First-principles data

beta-AlCo by revPBE => electronic density of states near the Fermi level (within about 0.2 eV) 0.441 states/eV per atom, ⟨vF⟩ 2.741 10⁵ m/s
Se4SnTa, free-standing 2D crystal by WC => electronic density of states near the Fermi level (within about 0.2 eV) 0.421 states/eV per atom
MoTe4Ti (P-6m2, no. 187), +3% (0001) biaxial strain by DFT-LDA => electronic density of states near the Fermi level (within about 0.2 eV) 0.349 states/eV per atom
CeCu2LaSn2 (P-3m1, no. 164) by DFT (PBE) (remark: doubtful) => electronic density of states near the Fermi level (within about 0.2 eV) 1.545 states/eV per atom, DOS spin polarization near EF 79.41 %
RuVCN (P3m1), on the lattice of RuMoCN by r2SCAN meta-GGA => electronic density of states near the Fermi level (within about 0.2 eV) 0.633 states/eV per atom
AlGaNSb (Pmm2, no. 25) by DFT (PBE) => electronic density of states near the Fermi level (within about 0.2 eV) 0.312 states/eV per atom, ⟨vF⟩ 7.315 10⁵ m/s
FeLa2S6Ti (Fm-3m, no. 225), at p = 3 GPa by DFT (PBEsol) (remark: doubtful) => electronic density of states near the Fermi level (within about 0.2 eV) 0.227 states/eV per atom
Ge3Sn5 (P-43m, no. 215) by LDA (VWN) => electronic density of states near the Fermi level (within about 0.2 eV) 0.074 states/eV per atom
Ge2Pd3Si2Zr (Pm, no. 6) by TPSS => electronic density of states near the Fermi level (within about 0.2 eV) 0.505 states/eV per atom
L10 CuNi, -2.4% (001) biaxial strain by DFT (PBE) (remark: doubtful) => electronic density of states near the Fermi level (within about 0.2 eV) 1.108 states/eV per atom, average in-plane stress (tensile positive) -5.376 GPa
Se3TeV2 (P3m1, no. 156) by r2SCAN+rVV10 => electronic density of states near the Fermi level (within about 0.2 eV) 0.476 states/eV per atom, DOS spin polarization near EF 67.06 %, largest on-site spin moment 1.351 μB
Cr2WMoN4 (P3m1), -3% biaxial strain in the (0001) plane by PW91 => electronic density of states near the Fermi level (within about 0.2 eV) 0.524 states/eV per atom